Calculated properties

Compound; Symmetry; Method; ΔH_f [eV atom⁻¹]; measured
triclinic CsSe₄S₅; P1̄; r2SCAN+rVV10; -0.2; -
orthorhombic calcium titanium trioxide; Pnma; HSE06; -3.3; formation enthalpy = -3.4422 eV/atom (298 K)
bixbyite aluminum(III) oxide; Ia3̄; BEEF-vdW; -3.0; Al2O3 (corundum (α), R-3c): formation enthalpy = -399.09 kcal/mol (298 K)
monoclinic Ba₇Hf₄O₁₃(O₂)₂; C2/c; r2SCAN+rVV10; -3.3; -
rhombohedral In₃Ta₂S₄; R3̄m; vdW-DF3-opt2; -0.8; -
hexagonal Zr₇WB₁₆; P6/mmm; LDA; -1.0; -
trigonal Pt₂Te₃S; P3̄m1; r2SCAN+rVV10; -0.4; -
monoclinic CaNd₃Ta₂N₆; C2/m; r2SCAN; -1.4; -
tetragonal Na₂ZnNiO₄; P4₁22; r2SCAN; -1.4; -
Li2Ba4OF8; P4/mmm; r2SCAN; -3.7; -
monoclinic BiInS; C2/m; optB86b-vdW; -0.3; -
tetragonal Hf₂TiGeO₈; I4̄; r2SCAN+rVV10; -3.3; -
orthorhombic PbTi₁₆Ge₇O₄₈; P222; HSE06; -2.6; -
monoclinic Na₂Cu(SO₄)₂; C2/m; r2SCAN+U; -1.7; -
Pd2Cu10AgAu11; P4/mmm; r2SCAN; -0.1; -
hexagonal Ca₇Pt₃; P6₃mc; r2SCAN; -0.7; -
rhombohedral Mg₂RuCl₆; R3̄; r2SCAN+rVV10; -1.7; -
rhombohedral Pb₈Zr₆TaMoO₂₄; R3; r2SCAN; -2.5; -
orthorhombic NaPt₂Al; Cmcm; r2SCAN+rVV10; -0.5; -
cubic Li₃Ni₆Cu₃Si₄; F4̄3m; r2SCAN; -0.4; -
tetragonal ThMo₂O₈ (thorium molybdate); P4/nnc; r2SCAN; -2.7; ThMo2O8 (phase not stated): formation enthalpy = -2742.2 kJ/mol (298.15 K, solution calorimetry)
Si8BC6N; P-42m; r2SCAN; -0.3; -
monoclinic VO(AsO₄) (vanadyl arsenate); P2₁/c; r2SCAN+rVV10; -1.9; -
orthorhombic Be₂GaGe₂N₅; Cmc2₁; r2SCAN; -0.7; -